DFT results

r2SCAN+U+rVV10 run on Sn2VO6 (P21) finished: density = 6.31 g/cm³, formation energy ΔEcp relative to the most competing phases = 19 meV/atom